First-principles data

Formula & Symmetry & Method & Tuned share of exact exchange at short range [%] & Spread of the Wannier function that it's tuned on [Å²] \\
\hline
K3Cd2SbO6 & C2/m & an optimally tuned hybrid (PBE-based) & 22.9 & 1.45 \\
cubic La$_2$O$_3$ & Ia$\bar{3}$, No. 206 & an optimally tuned hybrid (PBE-based) & 23.4 & 1.48 \\
Sr3Ga3N5 & P-1 & an optimally tuned hybrid (PBE-based) & 18.7 & 1.97 \\
Ba$_2$Mg$_2$CuP$_3$ & P6$_3$/mmc, No. 194 & an optimally tuned hybrid (PBE-based) & 19.3 & 4.02 \\
BaTi$_4$O$_9$ & Pmmn, No. 59 & an optimally tuned hybrid (PBE-based) & 22.7 & 1.18 \\
Zn$_3$TeSe$_2$ & Cc, No. 9 & an optimally tuned hybrid (PBE-based) & 35.9 & 3.43 \\
BeTe & F$\bar{4}$3m, No. 216 & an optimally tuned hybrid (PBE-based) & 35.2 & 2.91 \\
CsRbO$_2$ & P$\bar{6}$2m, No. 189 & an optimally tuned hybrid (PBE-based) & 35.5 & 1.99 \\
MgZn$_3$S$_4$ & P$\bar{4}$3m, No. 215 & an optimally tuned hybrid (PBE-based) & 34.5 & 2.27 \\
GaAl$_3$N$_4$ & Pmn2$_1$, No. 31 & an optimally tuned hybrid (PBE-based) & 28.2 & 1.36 \\
chalcopyrite CuGaTe$_2$ & I$\bar{4}$2d, No. 122 & an optimally tuned hybrid (PBE-based) & 27.6 & 7.41 \\
SrGa2As2 & P2/m & an optimally tuned hybrid (PBE-based) & 25.9 & 3.63 \\
Sr3Sc4O9 & R32 & an optimally tuned hybrid (PBE-based) & 26.7 & 1.28 \\
chalcopyrite CdGeP$_2$ & - & an optimally tuned hybrid (PBE-based) & 19.5 & 3.75 \\
SrSi6N8 & Imm2 & an optimally tuned hybrid (PBE-based) & 26.9 & 1.50 \\
NaBeSb & P6$_3$/mmc, No. 194 & an optimally tuned hybrid (PBE-based) & 29.1 & 4.41 \\
Sr6HfSe8 & Fm-3m & an optimally tuned hybrid (PBE-based) & 39.4 & 2.50 \\
InAl2N3 & Cmc21 & an optimally tuned hybrid (PBE-based) & 21.7 & 1.94 \\
SrY2O4 & Pnma & an optimally tuned hybrid (PBE-based) & 26.8 & 1.24 \\
LiInS2 & Pna21 & an optimally tuned hybrid (PBE-based) & 31.3 & 2.12 \\
Tl2PbZrS4 & C2/c & an optimally tuned hybrid (PBE-based) & 21.8 & 4.99 \\
KBi$_5$S$_8$ & Cm, No. 8 & an optimally tuned hybrid (PBE-based) & 19.8 & 3.24 \\
MgZn2Se3 & Cc & an optimally tuned hybrid (PBE-based) & 40.9 & 2.29 \\
La$_4$Ti$_3$O$_{12}$ & R$\bar{3}$, No. 148 & an optimally tuned hybrid (PBE-based) & 21.4 & 1.36 \\